DFT-PBE gives a neutral Sc vacancy (site 1 of 2) in Sc2BiAlO6 in #146 (40-atom supercell, elemental reference states) (remark: doubtful) a formation energy E_f of 9.7 eV.